First-principles data

- Ru4PdSi5 (110) surface [P4/mmm], 8.3 Å thin film: DFT-LDA DOS near EF (about ±0.2 eV) 0.427 states/eV per atom
- FeCo2Pt5Ni2 [P2/m]: PET-OMat-S (machine-learned potential) lowest Γ-point phonon frequency excluding acoustic modes (imaginary reported as negative) 53.16 cm⁻¹
- CoCu5Al [I4mm], (100) surface, 5.2 Å film: HSE06 hybrid DFT computed energy gap 0.0 eV
- W4Mo [I4/m], (100) surface, 10.6 Å film: HISS DOS near EF (about ±0.2 eV) 0.430 states/eV per atom
- HfZr2TiN2 [Amm2]: DFT (PBEsol) DOS near EF (about ±0.2 eV) 0.507 states/eV per atom
- SnGeTe3 (010) surface [Ima2], 18.9 Å thin film: MS-PBEl (remark: doubtful: it includes the strain energy of another functional's geometry) surface formation energy 0.1 J/m^2
- TiNb4WC4 [P-1], Mg substitutional on Ti (Mg_Ti), on 1 of 4 sublattice sites: r2SCAN+SOC (remark: doubtful: it includes the strain energy of another functional's geometry) ΔE_sub 2.8 eV
- GeSbTe3, S substituting for Te (next to 1 Ge and 2 Sb) in a sheet, 8.33% S: r2SCAN meta-GGA DOS near EF (about ±0.4 eV) 0.477 states/eV per atom
- Ni3In4 [C2/m]: r2SCAN meta-GGA DOS near EF (about ±0.2 eV) 0.523 states/eV per atom
- paramontroseite VO2, Cl substitutional on O (Cl_O) (site 1 of 2), on 1 of 16 sublattice sites: r2SCAN+rVV10 DOS near EF (about ±0.4 eV) 0.397 states/eV per atom, degree of spin polarisation around EF 99.77 %, total magnetization of the cell 9 Bohr magnetons, largest atomic spin magnetic moment 1.361 Bohr magnetons
- cubic HgTe [F-43m], Sb substitutional on Hg (Sb_Hg), on 1 of 16 sublattice sites: DFT-LDA computed maximum gap around the Fermi energy 0.298 eV, computed energy gap between occupied and unoccupied states 0.000 eV; vs lab value: undoped HgTe (F-43m): band gap = 0.0 eV (300 K)
- ordered Ba0.75Ca0.25O [Pm-3m]: r2SCAN meta-GGA E_f -2.7 eV atom⁻¹
- AgSn (101) surface [I4/m], 8.9 Å thin film: r2SCAN meta-GGA surface formation energy 0.5 J/m^2
- AlP3 (10-11) surface [R-3m], 10.2 Å thin film: v2-sregTM ionization energy 4.8 eV
- TiNb4Mo5 (110) surface [P4/mmm], 9.0 Å thin film: PET-MAD-S 1.6 (machine-learned potential) surface formation energy 2.6 J/m^2
- CdZn4SeTe4 (11-20) surface [R3m], 6.4 Å thin film: DFT (PBEsol) electron affinity 3.7 eV